First-principles data

Ra2GdBiO6 (R-3) by r2SCAN shifted to the HSE06 gap → refractive index at long wavelengths 2.07, electronic permittivity 4.28, refractive index at 589 nm 2.13, Abbe number 23, onset of direct absorption at 1 per μm 3.84 eV, calculated onset above band gap 0.36 eV
monoclinic Br₃La₅O₁₀Se₂ (C2/m) by r2SCAN + spin-orbit coupling → r2SCAN gap with the coupling 3.95 eV
monoclinic intermetallic Mn₂Pd₃Cu₂ (C2/m) by r²SCAN → volume 13.9 Å³ per atom
monoclinic intermetallic Ba₅Au₃ (C2/m) by r²SCAN → mean Bader basin volume (Ba) 34.9 Å³, mean Bader basin volume (Au) 46.4 Å³